Computed values

| crystal | space group | case | method | remark | result |
|---|---|---|---|---|---|
| substitutional Ge on the Ru site in amorphous Ru72B28 | - | mean over sites | r2SCAN meta-GGA | a learned potential made the glass | Bader charge of Ge 0.35 e; Bader volume of Ge 12.1 Å³; magnetic moment of Ge 0 μB; distance from Ge to its nearest atom 2.34 Å |
| quartz-type GeO2 | - | vacancy-H pair (Va(Ge)–H(i)), charge -3 | r2SCAN meta-GGA | - | Bader charge of Ge (one atom 3.4 Å from the defect's centre, the higher in value of 2 sorts there) 2.49 e; Bader charge of Ge (one atom 4.4 Å from the defect's centre) 2.49 e; Bader charge of Ge (one atom 4.5 Å from the defect's centre) 2.49 e; Bader charge of O (mean over 2 atoms 4.5 Å from the defect's centre) -1.23 e; Bader charge of O (mean over 3 atoms 4.8 Å from the defect's centre) -1.27 e |
| extra Ge atom in porous organosilicate glass (SiCOH) with two methyl groups to three Si | - | charge +1, mean over cells' lowest sites | r2SCAN meta-GGA | the glass is a bond-switching model | Bader charge of Ge 0.76 e; net spin moment 1 μB |
| clean m-ZrO2(-111) | - | Ge atom (in Cl3Ge; bonded to 3 Cl, and to O of the surface) of reacted GeCl4 (split into Cl3Ge (on O and Zr) and Cl (on Zr)), coverage 0.75 per nm² | r²SCAN on r²SCAN+rVV10 geometries | other products may be lower | Bader charge of Ge (ground state) 2.07 e; Bader charge of Ge (with the core hole, counting its charge) 2.14 e; adsorbate's gain of Bader electrons with the core hole (which overstates the charge transfer) 0.31 |
| TiTaN2 | I41/amd, tetragonal | N-vacancy-assisted migration of N-site Ge, an ordered alloy | r2SCAN meta-GGA | - | Bader charge of Ge (in the lowest state) -1.25 e; magnetic moment of Ge (in the lowest state) 0 μB; relaxation volume (in the lowest state) 12.2 Å³; shortest Ge-Ti distance (in the lowest state) 2.34 Å; shortest Ge-Ta distance (in the lowest state) 2.41 Å; shortest Ge-N distance (in the lowest state) 2.94 Å |
| HfC | Fm-3m, cubic | Ge on the C site | r2SCAN meta-GGA | - | Bader charge of Ge -1.35 e; magnetic moment of Ge 0 μB; relaxation volume 13.1 Å³; shortest Ge-Hf distance 2.49 Å |
| RuTi | Pm-3m, cubic | Ge on the Ru site | r2SCAN meta-GGA | - | Bader charge of Ge -1.06 e; magnetic moment of Ge 0 μB; relaxation volume 1.7 Å³; shortest Ge-Ti distance 2.70 Å; shortest Ge-Ru distance 3.04 Å |
| Ge(100)-p(2×2) (clean, buckled dimers) | - | surface Ge atom (bonded to 3 Ge, and to N of the adsorbate; 0.6 Å below the adsorbate-free surface's top heavy atom) beside the adsorbed product of the step Ta(NMe2)5 → Ta(NMe2)4* + NMe2*, coverage 0.78 per nm² | r²SCAN on r²SCAN+rVV10 geometries | the product may have lower forms | Bader charge of Ge (ground state) 0.17 e; Bader charge of Ge (with the core hole, counting its charge) -0.03 e |